DFT results

crystal; case; method; remark; ¹⁷O NMR quadrupolar coupling parameter C_Q [MHz]
a-InZnO (In:Zn = 1:1); "O atom (bonded to 2 In and 2 Zn; 2.63 Å from the defect) at an O vacancy (charge 0; the missing O was bonded to 4 In; nearest metals In at 1.4 Å, In at 2.0 Å, In at 2.4 Å, In at 2.5 Å and Zn at 3.3 Å)"; HSE06 on r2SCAN geometries; "such values missed their lab check; a learned potential made the glass"; 2.03